| Formula | Space group | Theory | Result |
|---|---|---|---|
| tetragonal BeMg4S5 | I-4m2 | r2SCAN meta-GGA | volumetric mass density 2.121 g/cm3; avg. NN distance rNN 2.366 Å; unit-cell parameter a 3.852 Å; unit-cell parameter c 28.12 Å; average Mg-site bond length (4 nearest neighbors) 2.432 Å |
| orthorhombic SrCdF4 | Cmc21 | r2SCAN meta-GGA | volumetric mass density 4.842 g/cm3; avg. NN distance rNN 2.240 Å; unit-cell parameter a 4.249 Å; b-axis length 16.14 Å; unit-cell parameter c 5.524 Å; average distance from Sr to its 9 nearest neighbors 2.642 Å |
| trigonal SrNbSbO6 | P312 | r2SCAN meta-GGA | volumetric mass density 5.047 g/cm3; avg. NN distance rNN 2.054 Å; unit-cell parameter a 5.335 Å; unit-cell parameter c 5.316 Å; average distance from Sb to its 6 nearest neighbors 1.989 Å; average distance from Nb to its 6 nearest neighbors 1.998 Å |
| rhombohedral Cd2HfSnO6 | R3 | HSE06 hybrid DFT | volumetric mass density 8.177 g/cm3; avg. NN distance rNN 2.084 Å; unit-cell parameter a 5.523 Å; average distance from Sn to its 6 nearest neighbors 2.066 Å; average distance from Hf to its 6 nearest neighbors 2.092 Å |
| trigonal BaZnCu2P2 | P-3m1 | r2SCAN meta-GGA | volumetric mass density 6.033 g/cm3; avg. NN distance rNN 2.567 Å; unit-cell parameter a 4.059 Å; unit-cell parameter c 7.558 Å; average Zn-site bond length (12 nearest neighbors) 2.704 Å |
| tetragonal LaSiAl3 | I4mm | r2SCAN meta-GGA | volumetric mass density 4.082 g/cm3; avg. NN distance rNN 2.709 Å; unit-cell parameter a 4.255 Å; unit-cell parameter c 11.14 Å; average Si-site bond length (5 nearest neighbors) 2.595 Å |
| NaBiS2 | Pm | DFT (PBEsol) | volumetric mass density 5.265 g/cm3; avg. NN distance rNN 2.664 Å; unit-cell parameter a 4.024 Å; b-axis length 4.024 Å; unit-cell parameter c 5.767 Å; angle β between the conventional lattice vectors a and c 90.09 degrees |
| monoclinic ordered Ta0.5Nb0.5Mo | C2/m | r2SCAN meta-GGA | volumetric mass density 11.59 g/cm3; avg. NN distance rNN 2.753 Å; unit-cell parameter a 5.651 Å; b-axis length 8.936 Å; unit-cell parameter c 2.820 Å; angle β between the conventional lattice vectors a and c 110.5 degrees |
| tetragonal ordered CdSe0.5Te0.5 | P4/nmm | r2SCAN meta-GGA | volumetric mass density 6.968 g/cm3; avg. NN distance rNN 2.826 Å; unit-cell parameter a 4.173 Å; unit-cell parameter c 11.81 Å; average Cd-site bond length (6 nearest neighbors) 2.952 Å |
| CaCu2Au3 | P6/mmm | r2SCAN meta-GGA | volumetric mass density 11.39 g/cm3; avg. NN distance rNN 2.716 Å; unit-cell parameter a 5.550 Å; unit-cell parameter c 4.143 Å; average Au-site bond length (8 nearest neighbors) 2.697 Å |
| orthorhombic ZrAgPdAu | Pmmm | r2SCAN meta-GGA | volumetric mass density 11.60 g/cm3; avg. NN distance rNN 2.828 Å; unit-cell parameter a 3.196 Å; b-axis length 4.665 Å; unit-cell parameter c 4.824 Å; average Ag-site bond length (12 nearest neighbors) 2.999 Å |
| rhombohedral AlGa5N6 | R3 | r2SCAN meta-GGA | volumetric mass density 5.651 g/cm3; avg. NN distance rNN 1.923 Å; unit-cell parameter a 5.497 Å; unit-cell parameter c 15.48 Å; average Ga-site bond length (4 nearest neighbors) 1.951 Å |